Computed values

Q: What does HSE06@PBE give for PbAsO3 (Fm-3m, cubic)?
A: The theoretical bandgap is 1.2 eV.

Q: What does RPBE give for corundum-type Cr2O3 (applied [11-20]–[1-100] shear of +3.6%)?
A: The theoretical bandgap is 1.5 eV.
In experiments on unstrained Cr2O3 (eskolaite, R-3c), the band gap is 3.5 eV.

Q: What does HSE06+D3(BJ)-ATM give for ordered Mg0.5Zn0.5O (Cm, monoclinic) ((100) biaxial strain, ε = +2%)?
A: The theoretical bandgap is 3.7 eV.
In experiments on Mg0.5Zn0.5O (alloy), the band gap is 4.5 eV (film, metastable solid solution).

Task: estimate the GGA-PBEsol result for ordered Ge0.25Si0.75O2 (Cmmm, orthorhombic) ((001) biaxial strain, ε = -0.8%).
Answer: theoretical bandgap 4.0 eV

Task: estimate the HSE06@PBE result for MgHgSe2 (Pm) (+1% biaxial strain in the (001) plane, other dimensions held).
Answer: theoretical bandgap 1.3 eV

Q: What does PBE0@PBE give for ordered Hf0.5Zr0.5O2 (P-4m2, tetragonal) ((001) biaxial strain, ε = +0.5%)?
A: The theoretical bandgap is 6.9 eV.

Q: What does GGA-PBEsol give for alumotantite (AlTaO4) ((010) biaxial strain, ε = +1%)?
A: The theoretical bandgap is 3.3 eV.

Task: estimate the GW (G0W0@PBE) result for PbGeTi2O6 (I4mm).
Answer: theoretical bandgap 2.8 eV